compound	space group	case	theory	surface energy [J m-2]
Zn4Pt2Ba (100)	P42/mnm, #136	3.9 Å thick	r²SCAN	1.15